Simulation summary

Formula & Symmetry & Functional & Static relative permittivity \\
\hline
Na$_{2}$HgO$_{2}$ & #139 & r²SCAN & 6.4 \\
Ba$_{2}$YAsO$_{6}$ & #225 & PBEsol & 20.6 \\
NaAlSiSe$_{4}$ & #23 & r2SCAN+rVV10 & 9.6 \\
SnICl & #62 & r2SCAN+rVV10 & 39.2 \\
BaMgPF & #129 & r²SCAN & 13.2 \\
LiMoS$_{2}$ & #2 & r2SCAN+rVV10 & 15.0 \\
MgIn2Se4 & I-4 & r2SCAN+rVV10 & 9.0 \\
BaHfN2 & P4/nmm & r²SCAN & 27.6 \\